Computed values

| Compound | System | Theory | Remark | Barrier to hop into a neighbouring Ru vacancy [eV] |
|---|---|---|---|---|
| Hf on Ru's site in amorphous Ru50Ti50 | mean over sites | r²SCAN | not checked against measurements; a learned potential made the glass; some hops end in hardly any well; only 2 sites gave a value; sites were chosen for an easy hop of the host's atom | 0.36 |
| substitutional Ta on the Ru site in amorphous Ru$_{46}$W$_{28}$N$_{26}$ | mean value over the sites sampled | r²SCAN | not checked against measurements; a learned potential made the glass; only 2 sites gave a value; sites were chosen for an easy hop of the host's atom | 0.84 |